Calculated properties

- nickel tin antimonide (Ni3Sn2Sb) [Cmcm, orthorhombic], (110) surface, 5.9-Å-thick slab: r²SCAN+rVV10 electronic density of states near the Fermi level (within about 0.2 eV) 0.600 states/eV per atom
- Ca2Pt2In intermetallic [C2/c, monoclinic], (010) surface, 5.6-Å-thick slab: HISS electronic density of states near the Fermi level (within about 0.2 eV) 0.364 states/eV per atom